Computed values

r²SCAN run on B2 MnZn, cell parameters taken from MnAl (remark: without LO-TO splitting) finished: top zone-centre optical mode = 229 1/cm
MACE-MPA-0 (machine-learned potential) run on ordered Sr₀.₅Ca₀.₅In₂O₄ (space group F-43m) (remark: without LO-TO splitting) finished: top zone-centre optical mode = 573 1/cm
GGA-PBEsol run on Al₄Ni (space group R-3m) (remark: without LO-TO splitting) finished: top zone-centre optical mode = 340 1/cm
EAM (force field) run on AlCuTi (space group Imma) (remark: without LO-TO splitting) finished: top zone-centre optical mode = 430 1/cm
AM05 run on BNbO₄ (space group F-43m) (remark: without LO-TO splitting) finished: top zone-centre optical mode = 1116 1/cm
GGA-PBEsol run on O₃W (space group Pm-3m), under biaxial strain of +1.2% in the (111) plane (remark: without LO-TO splitting) finished: top zone-centre optical mode = 580 1/cm
MACE-MPA-0 (machine-learned potential) run on NaSe₄TeTl (space group Cm) (remark: without LO-TO splitting) finished: top zone-centre optical mode = 207 1/cm
GGA-PBEsol run on GeSi₅ (space group I-4m2), under 3 GPa pressure (remark: without LO-TO splitting) finished: top zone-centre optical mode = 513 1/cm
r²SCAN run on AgCl₄Cs₅ (space group I4/mmm), under uniaxial strain of +0.8% in the [001] direction (remark: without LO-TO splitting) finished: top zone-centre optical mode = 131 1/cm
HSE run on LaSc3 (space group P-6m2) (remark: without LO-TO splitting) finished: top zone-centre optical mode = 215 1/cm
r²SCAN run on YPb2 (space group Cmcm), -0.75% biaxial strain in the (100) plane (remark: without LO-TO splitting) finished: top zone-centre optical mode = 152 1/cm
GGA-PBEsol run on C₅CrSi₂W₂ (space group P3m1) (remark: without LO-TO splitting) finished: top zone-centre optical mode = 792 1/cm
GGA-PBEsol run on FeNb₅ (space group P4/mmm), under biaxial strain of -0.8% in the (001) plane (remark: without LO-TO splitting) finished: top zone-centre optical mode = 252 1/cm
MACE-MPA-0+D3(BJ) (machine-learned potential) run on MgTe (space group R-3m), under biaxial strain of +1% in the (0001) plane (remark: without LO-TO splitting) finished: top zone-centre optical mode = 248 1/cm
r²SCAN run on BeS (space group P42/mnm), +3% biaxial strain in the (001) plane (remark: without LO-TO splitting) finished: top zone-centre optical mode = 602 1/cm
DFT-LDA run on AlAsGa₂Sb₂ (space group P3m1) (remark: without LO-TO splitting) finished: top zone-centre optical mode = 335 1/cm
AM05 run on ordered MgSi₀.₅Ge₀.₅As₂ (space group I-4) (remark: without LO-TO splitting) finished: top zone-centre optical mode = 385 1/cm
GGA-PBEsol run on tetragonal ZrOS (space group P4/nmm) (remark: without LO-TO splitting) finished: top zone-centre optical mode = 568 1/cm
LDA+SOC run on FHg (space group I4/mmm), under 8 GPa pressure (remark: without LO-TO splitting) finished: top zone-centre optical mode = 347 1/cm
r²SCAN run on NaSrIrH6 (space group F-43m) (remark: without LO-TO splitting) finished: top zone-centre optical mode = 2067 1/cm
GGA-PBEsol run on As₃In₄N (space group P3m1) (remark: without LO-TO splitting) finished: top zone-centre optical mode = 487 1/cm
HSE run on AsBaGeRh₂ (space group I4mm) (remark: without LO-TO splitting) finished: top zone-centre optical mode = 269 1/cm
r²SCAN run on BPSi₂ (space group I-42d), under 6 GPa pressure (remark: without LO-TO splitting) finished: top zone-centre optical mode = 807 1/cm
rev-vdW-DF2 run on Hg2GeTe4 (space group I-42m) (remark: without LO-TO splitting) finished: top zone-centre optical mode = 204 1/cm